tetragonal FrAgCuPo₂ (I4̄m2) / DFT-HSE06 / volume 34 Å^3/atom